Simulation summary

formula; space group; system; method; remark; transition level above the valence band top at a hydrostatic volume change of -1.5% (+3/+1) [eV]; transition level above the valence band top at a hydrostatic volume change of +1.5% (+3/+1) [eV]; transition level above the valence band top at -2% biaxial strain in the (001) plane (+3/+1) [eV]; transition level above the valence band top at +2% biaxial strain in the (001) plane (+3/+1) [eV]; transition level above the valence band top at -1% strain under uniaxial stress along [100] (+3/+1) [eV]; transition level above the valence band top at +1% strain under uniaxial stress along [100] (+3/+1) [eV]
beta-gallium oxide; C2/m; complex formed by a Ga interstitial and In replacing Ga (Ga_i–In_Ga), in its lowest form at each charge; HSE06; not checked against measurements; 3.621; 3.453; 3.747; 3.280; 3.561; 3.515